Within DFT (PBEsol), a neutral titanium vacancy (VTi) in orthorhombic TiZrHfN3 [Imm2, No. 44] (30-atom cell, from the pure elements) is found to have a defect formation energy of 2.7 eV.
Within DFT-LDA, monoclinic CoIrSi2 [P2_1, No. 4] (remark: doubtful: it includes the strain energy of another functional's geometry) is found to have a formation enthalpy of -0.7 eV atom⁻¹.